First-principles data

We ran DFT-LDA on an atomically thin sheet of ZrSSe (remark: doubtful) and found that its electron affinity is 5.73 eV.
When an atomically thin sheet of tin(IV) sulfide (SnS2) is calculated with PW91, the electron affinity is 5.35 eV.